B3LYP-D4/C-PCM predicts that the second activated complex formed as water breaks the Al–Sb bond of AlCl2(H2O)-SbH2 (a cluster mimicking AlSb) in an aqueous medium (3 further explicit waters, in pure water, hydrolysis; at this point: H transfer) has an interatomic distance r(Al-Sb) for the bond to the departing group of 4.405 Å and a magnitude of the unstable-mode frequency of 1257 1/cm.